DFT results

NiCu2Al (R-3m), (11-20) surface, 5.2 Å film by r²SCAN (remark: doubtful: it includes the strain energy of another functional's geometry) => surface energy 1.62 J/m^2